Computed values

Crystal; System; Method; Remark; Molecular layer thickness, taken as the vertical distance from the uncoated surface's top atom to the layer's top atom, H not counted [Å]
bare Ni(111); ordered monolayer of the phosphonic acid C18H39O3P (R-PO(OH)2 → RPO3H* + ½ H2, R = octadecyl), 3.21 molecules per nm², 1 per cell; rev-vdW-DF2; this kind of calculation missed its lab check; 15.7
pristine TiC(100); ordered monolayer of the thiol C8H18S (R-SH → RS* + ½ H2, R = octyl), 5.36 molecules/nm², 1 per cell; rev-vdW-DF2; this kind of calculation missed its lab check; 11.2
bare TiO2(110) in the rutile structure; ordered monolayer of the thiol C11H22S (R-SH → RS* + H*, R = undec-10-enyl, H* on a surface anion), 5.23 molecules/nm², 2 per cell; rev-vdW-DF2; "this kind of calculation missed its lab check; sensitive to the slab's thickness; not every molecule is bonded to the surface; protons moved, so the layer isn't quite the equation's product"; 14.1
bare RuAl(110); ordered monolayer of the thiol C18H38S (R-SH → RS* + ½ H2, R = octadecyl), 3.99 molecules per nm², 1 per cell; rev-vdW-DF2; "this kind of calculation missed its lab check; r2SCAN+rVV10's magnetism here may be an artefact"; 18.0
bare AlN(10-10); ordered monolayer of the sulfonic acid C10H5F17O3S (R-SO3H → RSO3* + H*, R = 1H,1H,2H,2H-perfluorodecyl, H* on a surface anion), 2.16 molecules per nm², 1 per cell; rev-vdW-DF2; this kind of calculation missed its lab check; 10.5
clean Ta(110); ordered monolayer of the phosphonic acid C11H26NO3P (R-PO(OH)2 → RPO3H* + ½ H2, R = 11-aminoundecyl), 4.35 molecules/nm², 1 per cell; rev-vdW-DF2; this kind of calculation missed its lab check; 15.7
clean Ag(111); ordered monolayer of the carboxylic acid C12H25NO2 (R-COOH → RCOO* + ½ H2, R = 11-aminoundecyl), 3.97 molecules/nm², 2 per cell; rev-vdW-DF2; this kind of calculation missed its lab check; 12.3
pristine MgO(100); ordered monolayer of the phosphonic acid C10H6F17O3P (R-PO(OH)2 → RPO3H* + H*, R = 1H,1H,2H,2H-perfluorodecyl, H* on a surface anion), 3.79 molecules/nm², 2 per cell; rev-vdW-DF2; "this kind of calculation missed its lab check; protons moved, so the layer isn't quite the equation's product; the molecules pull a cation off the surface, and may etch it"; 16.3
4H-SiC(0001) surface with 1 ML OH (one per outermost Si atom); ordered monolayer of the silanetriol C12H12O3Si (O-H* + R-Si(OH)3 → O-Si(OH)2R* + H2O, R = biphenyl-4-yl), 4.88 molecules/nm², 2 per cell; rev-vdW-DF2; "this kind of calculation missed its lab check; on the hexagonally stacked one of this polytype's two terraces; the silanes aren't cross-linked; a packing that reacted further is lower, so the layer may not last"; 10.3